Formula & Space group & System & Theory & Remark & Local moment on the N atom (charge +2, in its PAW sphere) [μB] \\
\hline
HfZrO4 & P21 & interstitial N, an ordered alloy & r2SCAN & the spin is unsure; a lower state may be missing & 0.43 \\